Computed values

WMoSe4 (space group P-6m2) (+1.5% biaxial strain in the (0001) plane, other dimensions held) was studied in PBE+D3(BJ), where its strain energy per atom equals 6.009 meV per atom and its mean in-plane stress σ_∥ (positive = tensile) equals 3.268 GPa.
aluminum niobate (AlNbO4) (space group Cmmm, orthorhombic) (+3% uniaxial strain along [001]) was studied in r²SCAN, where its strain energy per atom equals 10.87 meV per atom and its uniaxial stress (tension positive) equals 11.09 GPa.
Within GGA-PBEsol, LaBiAl2O6 (space group I-42m, tetragonal) (+1.5% uniaxial strain along [100]) is found to have a strain energy per atom of 2.047 meV per atom and a uniaxial stress (tension positive) of 4.280 GPa.
Within bond-order (force field), Cd3Se2Te (space group P3m1, trigonal) (+3.6% shear strain between [1-100] and [11-20]) is found to have a strain energy per atom of 2.215 meV per atom and a τ_shear of 0.656 GPa.
Within SevenNet-l3i5 (machine-learned potential), Ag2ZnPbS4 (space group I-42m) (+2.4% biaxial strain in the (100) plane, other dimensions held) is found to have a strain energy per atom of 9.457 meV per atom and a mean in-plane stress σ_∥ (positive = tensile) of 2.478 GPa.
zinc telluride (ZnTe) (+1.6% biaxial strain in the (001) plane) was studied in r²SCAN, where its strain energy per atom equals 3.013 meV per atom and its mean in-plane stress σ_∥ (positive = tensile) equals 1.035 GPa.
Within GGA-PBE, In3GaAs4 (space group R3m) (+2.4% uniaxial strain along [0001]) is found to have a strain energy per atom of 4.371 meV per atom and a uniaxial stress (tension positive) of 2.061 GPa.
Within rigid-ion Morse (force field), TiGeO4 (space group Cmmm, orthorhombic) (-1% biaxial strain in the (100) plane) is found to have a strain energy per atom of 3.441 meV per atom and a mean in-plane stress σ_∥ (positive = tensile) of -5.660 GPa.